Simulation summary

crystal	symmetry	system	theory	remark	result
MgZnSnSe4	I-4	electrons	HSE06+SOC	-	Seebeck coefficient at 900 K and a carrier concentration of 1e+18 cm⁻³ -457 uV/K; Seebeck coefficient at 900 K and a carrier concentration of 1e+19 cm⁻³ -266 uV/K; Seebeck coefficient at 900 K and a carrier concentration of 1e+20 cm⁻³ -129 uV/K
InNa$_{3}$O$_{8}$P$_{2}$	C2/m, #12	hole transport	r²SCAN+SOC	-	Seebeck coefficient at 900 K and a carrier concentration of 1e+18 cm⁻³ 762 uV/K; Seebeck coefficient at 900 K and a carrier concentration of 1e+19 cm⁻³ 564 uV/K; Seebeck coefficient at 900 K and a carrier concentration of 1e+20 cm⁻³ 366 uV/K; Seebeck coefficient at 900 K and a carrier concentration of 1e+21 cm⁻³ 178 uV/K
C$_{8}$H$_{8}$O$_{4}$Zn	P-1, #2	hole transport	r²SCAN+SOC	The holes are so heavy that they may hop rather than move in bands, which the calculation assumes	Seebeck coefficient at 900 K and a carrier concentration of 1e+18 cm⁻³ 761 uV/K; Seebeck coefficient at 900 K and a carrier concentration of 1e+19 cm⁻³ 562 uV/K; Seebeck coefficient at 900 K and a carrier concentration of 1e+20 cm⁻³ 363 uV/K; Seebeck coefficient at 900 K and a carrier concentration of 1e+21 cm⁻³ 156 uV/K
LaAg$_{3}$Se$_{3}$ (lanthanum silver selenide)	R-3, #148	electrons as charge carriers	HSE06+SOC	-	Seebeck coefficient at 900 K and a carrier concentration of 1e+18 cm⁻³ -435 uV/K; Seebeck coefficient at 900 K and a carrier concentration of 1e+19 cm⁻³ -243 uV/K; Seebeck coefficient at 900 K and a carrier concentration of 1e+20 cm⁻³ -91 uV/K
BaO$_{2}$SrTe$_{2}$Zn$_{2}$	P3m1, #156	electrons as charge carriers	r²SCAN+SOC	-	Seebeck coefficient at 900 K and a carrier concentration of 1e+18 cm⁻³ -530 uV/K; Seebeck coefficient at 900 K and a carrier concentration of 1e+19 cm⁻³ -342 uV/K; Seebeck coefficient at 900 K and a carrier concentration of 1e+20 cm⁻³ -213 uV/K; Seebeck coefficient at 900 K and a carrier concentration of 1e+21 cm⁻³ -114 uV/K
KLiO$_{5}$Si$_{2}$	P2$_{1}$, #4	hole transport	HSE06+SOC	The holes are so heavy that they may hop rather than move in bands, which the calculation assumes	Seebeck coefficient at 900 K and a carrier concentration of 1e+18 cm⁻³ 861 uV/K; Seebeck coefficient at 900 K and a carrier concentration of 1e+19 cm⁻³ 662 uV/K; Seebeck coefficient at 900 K and a carrier concentration of 1e+20 cm⁻³ 464 uV/K; Seebeck coefficient at 900 K and a carrier concentration of 1e+21 cm⁻³ 263 uV/K
Bi$_{7}$F$_{11}$O$_{5}$	C2, #5	hole transport	r²SCAN+SOC	The holes are so heavy that they may hop rather than move in bands, which the calculation assumes	Seebeck coefficient at 900 K and a carrier concentration of 1e+18 cm⁻³ 813 uV/K; Seebeck coefficient at 900 K and a carrier concentration of 1e+19 cm⁻³ 615 uV/K; Seebeck coefficient at 900 K and a carrier concentration of 1e+20 cm⁻³ 416 uV/K; Seebeck coefficient at 900 K and a carrier concentration of 1e+21 cm⁻³ 216 uV/K
CdHg$_{2}$O$_{6}$S	P-1, #2	hole transport	r²SCAN+SOC	-	Seebeck coefficient at 900 K and a carrier concentration of 1e+18 cm⁻³ 717 uV/K; Seebeck coefficient at 900 K and a carrier concentration of 1e+19 cm⁻³ 519 uV/K; Seebeck coefficient at 900 K and a carrier concentration of 1e+20 cm⁻³ 321 uV/K; Seebeck coefficient at 900 K and a carrier concentration of 1e+21 cm⁻³ 129 uV/K
N$_{2}$TeTh$_{2}$	I4/mmm, #139	hole transport	r²SCAN+SOC	-	Seebeck coefficient at 900 K and a carrier concentration of 1e+18 cm⁻³ 602 uV/K; Seebeck coefficient at 900 K and a carrier concentration of 1e+19 cm⁻³ 407 uV/K; Seebeck coefficient at 900 K and a carrier concentration of 1e+20 cm⁻³ 231 uV/K; Seebeck coefficient at 900 K and a carrier concentration of 1e+21 cm⁻³ 107 uV/K
HfZrO$_{4}$ (hafnium zirconium oxide)	P-1, #2	electrons as charge carriers	HSE06+SOC	-	Seebeck coefficient at 900 K and a carrier concentration of 1e+18 cm⁻³ -732 uV/K; Seebeck coefficient at 900 K and a carrier concentration of 1e+19 cm⁻³ -534 uV/K; Seebeck coefficient at 900 K and a carrier concentration of 1e+20 cm⁻³ -337 uV/K; Seebeck coefficient at 900 K and a carrier concentration of 1e+21 cm⁻³ -156 uV/K
Mg4TiN4	P-1	holes	r²SCAN+SOC	-	Seebeck coefficient at 900 K and a carrier concentration of 1e+18 cm⁻³ 822 uV/K; Seebeck coefficient at 900 K and a carrier concentration of 1e+19 cm⁻³ 624 uV/K; Seebeck coefficient at 900 K and a carrier concentration of 1e+20 cm⁻³ 426 uV/K; Seebeck coefficient at 900 K and a carrier concentration of 1e+21 cm⁻³ 230 uV/K
CFKO$_{3}$Sr	P-6m2, #187	electrons as charge carriers	r²SCAN+SOC	-	Seebeck coefficient at 900 K and a carrier concentration of 1e+18 cm⁻³ -574 uV/K; Seebeck coefficient at 900 K and a carrier concentration of 1e+19 cm⁻³ -377 uV/K; Seebeck coefficient at 900 K and a carrier concentration of 1e+20 cm⁻³ -189 uV/K